Calculated properties

compound & symmetry & case & lab value & theory & remark & result \\
\hline
lithium indium telluride & No. 164 & P = 2 GPa & - & DFT-LDA & without LO-TO splitting & highest zone-center phonon 278 cm-1 \\
Ba5Te3SSe & Cm & - & - & GGA-PBEsol & - & volume 38 Å³/atom \\
LiZrNO & P-6m2 & - & - & r²SCAN & - & hole mass (harmonic mean over directions) 1.256 m_e \\
RbAgBr2 & P4/nmm & - & - & r²SCAN+D3(BJ)-ATM & - & hole mass (harmonic mean over directions) 1.028 m_e \\
ordered Ge$_{0.625}$Si$_{0.375}$ & No. 38 & - & - & HSE & without LO-TO splitting & highest zone-center phonon 473 cm-1 \\
Zn$_2$Pt$_2$Ba & No. 139 & - & - & HSE & without LO-TO splitting & highest zone-center phonon 165 cm-1 \\
AuCrZr$_2$ & No. 225 & - & - & GGA-PBEsol & - & density of states within about 0.2 eV of the Fermi level 0.999 states/eV per atom; mean Fermi velocity 2.923 10⁵ m/s; shear modulus (Hill average) 36.83 GPa; Young's modulus (Hill average) 102.4 GPa; elastic constant C11 192.7 GPa; elastic constant C12 135.6 GPa \\
copper disulfide & No. 58 & - & CuS2 (pyrite, Pa-3): band gap 0 eV (a metal, no gap) & HSE & - & theoretical band gap 0.0 eV \\